At the DFT (r2SCAN) level, Hf2ZrTa3Ti6 [Cmmm] (remark: without LO-TO splitting) shows a highest zone-center phonon of 280 cm⁻¹.

According to rVV10, MoWSe2Te2 [P3m1, No. 156] (remark: without LO-TO splitting) has a highest zone-center phonon of 301 cm⁻¹.

According to DFT (r2SCAN), AuPbCl3 [Pm] (remark: without LO-TO splitting) has a highest zone-center phonon of 326 cm⁻¹.

At the HSE12s level, the Y-Pd-Zn compound Y3PdZn2 [P-3m1, No. 164] (remark: without LO-TO splitting) shows a highest zone-center phonon of 170 cm⁻¹.

According to DFT (PBEsol), InGa5Sb6 [P3m1] (-3% biaxial strain in the (10-10) plane) (remark: without LO-TO splitting) has a highest zone-center phonon of 226 cm⁻¹.

At the DFT (PBEsol) level, the Ru-Al compound Ru3Al [Fm-3m, No. 225] (in the unit cell of Fe3Al) (remark: without LO-TO splitting) shows a highest zone-center phonon of 422 cm⁻¹.

According to HSE06+D3(BJ), TeO3 [Pnnm, No. 58] (remark: without LO-TO splitting) has a highest zone-center phonon of 896 cm⁻¹.

According to DFT (PBEsol), half-Heusler LiCaP (remark: without LO-TO splitting) has a highest zone-center phonon of 295 cm⁻¹.

According to hybrid DFT (HSE06), RbIBr2 [R-3m, No. 166] (remark: without LO-TO splitting) has a highest zone-center phonon of 168 cm⁻¹.

At the DFT (PBEsol) level, iron germanide (Fe5Ge) [Cmmm, No. 65] (remark: doubtful: it relaxed to a cell whose proportions differ from the given one's by over 8%; without LO-TO splitting) shows a highest zone-center phonon of 314 cm⁻¹.

According to MACE-MPA-0 (machine-learned potential), Hg4BeS4Se [R3m, No. 160] (remark: without LO-TO splitting) has a highest zone-center phonon of 522 cm⁻¹.

At the hybrid DFT (HSE06) level, calcium hafnium niobium antimonide (Ca2HfNbSb4) [P2/m, No. 10] (remark: without LO-TO splitting) shows a highest zone-center phonon of 210 cm⁻¹.